- R-3m RbSmS2(0001) on a P63/mmc GaS(0001) substrate: r2SCAN+rVV10 work of separation 0.184 J/m², shortest distance across 3.42 Å, interface dipole -1.93 eV